transition-state theory on rev-vdW-DF2//r²SCAN+rVV10 run on amorphous SiO2 with 4.1 OH per nm², reaction O-[C5H13O2Si]* + MoOCl4 → O-MoOCl3* + [C5H13O2Si]Cl at a full inhibitor layer of trimethoxy(propyl)silane (bound by Si(nPr)(OMe)3 + H* → SiC5H13O2* + CH4O; 2.8 per nm²), 1.45 nm² cell, gas at 10 Pa (remark: not checked against measurements; one patch of a glass that a learned potential made; the slab has a lower form; with estimated vibrations) finished: Arrhenius activation energy for reaction from the adsorbed state (400 °C) = 1.92 eV, log10 of the rate constant from the adsorbed state in s⁻¹ at 400 °C = -2.7, log10(k_rev/s⁻¹) at 400 °C = 2.9, lg of the reactive collision probability at the surface at 400 °C = -16.7